Calculated properties

When a (1 1 0)-oriented AuPt2 surface (I4/mmm, No. 139) (film 9.9 angstroms in thickness) is calculated with HSE06, the density of states within about 0.2 eV of the Fermi energy is 0.765 states/eV per atom.

When a (11-20)-oriented CoFe3Mn3 surface (R3m, No. 160) (film 6.1 angstroms in thickness) is calculated with optPBE-vdW (remark: not the ground state; doubtful), the workfunction is 4.3 eV.

When a (0 1 0)-oriented Ga2N3Sc surface (Cmc2_1, No. 36) (film 8.6 angstroms in thickness) is calculated with r2SCAN+D3(BJ)-ATM+SOC (remark: doubtful: it includes the strain energy of another functional's geometry), the surface formation energy is 1.9 J/m^2.

When K3Nb2O9Ti (P-3m1, No. 164) is calculated with r2SCAN+D3(BJ), the density of states within about 0.4 eV of the Fermi energy is 0.368 states/eV per atom.